Calculated properties

[HSE06-D3(BJ)//r2SCAN+rVV10] (110) surface of silicon with every outermost atom terminated by a single hydrogen atom, etch step (*Si)(*SiH)Si(OH)2 + H2O(g) → (*SiH)Si(OH)3 + *SiH (H2O breaking the Si-Si back bond; once the site has reacted with 1 H2O), 1.25 nm² cell (remark: not checked against measurements): pre-reaction adsorption energy (negative = favorable) = -0.47 eV, energy of reaction (infinitely separated reactants to product) = -1.37 eV
[r2SCAN+rVV10] AsH3 adsorbate on a bare β-Si3N4(0001) slab, coverage 0.67 per nm², intact (remark: the surface is metastable, as it has a lower form; at best metastable, as a reacted form is lower in r2SCAN+rVV10): E_def,surf = 0.31 eV, adsorbate contribution to the deformation energy = 0.23 eV, interaction energy (E_int) of the distorted fragments, adsorbate and surface = -2.10 eV, nonlocal dispersion component of E_ads = -0.21 eV, adsorption-induced change in zero-point energy = 0.11 eV, highest normal-mode wavenumber of the adsorbate in the harmonic approximation = 2363 cm^-1
[ωB97M-V/SMD//B3LYP-D4] process Si(OH)2(CH3)2 + H2O → CH4 + Si(OH)3(CH3) in the aqueous phase, undissociated molecules at 1 mol/L in pure water, no explicit solvent (remark: checked against only a few measurements): ΔrG(25 °C) = -105.1 kJ mol⁻¹, ΔrE (electronic) = -95.3 kJ mol⁻¹
[r2SCAN on HSE06 geometries] monoclinic HfO2 in No. 14, pair made of an interstitial H atom and Hf-site Zr, charge 0, spin 1/2, about C1 symmetry, nucleus: Hf with 7 O at 2.05 to 2.25 Å, 3.53 Å from the atom with the most spin (remark: this charge is never the stable one): Voronoi spin population of the atom = 0.013 electrons
[a mean-field microkinetic model on rev-vdW-DF2 (worse than guessing on published processes)] thermal ALD of TiSi2 on Si/Ti-terminated C54-TiSi2(131) (axes a < b < c) from Ti(N(CH3)2)2Cl2, then SiH3N(CH3)2, doses: 10 Pa for 2 s then 100 Pa for 10 s, with 5 s purges (remark: this model missed its lab check; growth from the precursor alone may be false; the model has no sink for the precursor's carbon, so any that stays limits growth; saturation is unsure, as dense layers rebuild the surface; no growth of TiSi2, with solid C favoured; that may be false, as this functional puts deposition too far uphill): net Si loading per cycle at T = 100 °C = 0.00 atoms/nm², net Ti loading per cycle at T = 100 °C = 0.00 atoms/nm², net Si loading per cycle at T = 200 °C = 0.00 atoms/nm², net Ti loading per cycle at T = 200 °C = 0.00 atoms/nm², net Si loading per cycle at T = 300 °C = 0.030 atoms/nm², net Ti loading per cycle at T = 300 °C = 0.015 atoms/nm²
[HSE06] HfO2/SiO2 on Si0.5Ge0.5(001) strained to Si, O atom (bonded to 2 Si at 1.61 to 1.64 Å with an angle of 124°; 2.4 Å into the amorphous SiO2 from the SiO2/HfO2 interface nearest the channel's lower face) in a stack (remark: one small model of the interface; the alloy is an ordered stand-in): q_O (IAO, ground state) = -0.92 e
[LDA] 8-formula-unit perovskite SrTiO3 cell containing 2 Er in place of Ti and 1 vacant O site, lowest arrangement found, stress-free, space group P1, pseudocubic axes a ≤ b ≤ c (remark: the same calculation in r2SCAN+rVV10 missed its lab check; the cell is polar, so this may be a frozen ferroelectric's response; omits the quantum motion that keeps real SrTiO3 non-polar): soft-mode wavenumber along a = 159 cm^-1, soft-mode wavenumber along b = 193 cm^-1, ω_soft (E ∥ c) = 171 cm^-1, ratio of the soft-mode dielectric strength to the ionic permittivity along a = 0.16, Δε_soft/ε_ion along b = 0.10, fraction of the c-axis ionic permittivity due to the soft mode = 0.17
[transition-state theory with Eckart tunneling on ωB97M-V//ωB97X-D3(BJ)] vapor-phase conversion of TiHBr3 and SiH4 into TiH2Br2 and SiH3Br by exchange of ligands (remark: not checked against measurements): decadic logarithm of the fraction of reactive collisions in the infinite-pressure limit at 100 °C = -17.2, decadic logarithm of the fraction of reactive collisions in the infinite-pressure limit at 200 °C = -14.4, decadic logarithm of the fraction of reactive collisions in the infinite-pressure limit at 300 °C = -12.5, decadic logarithm of the fraction of reactive collisions in the infinite-pressure limit at 400 °C = -11.2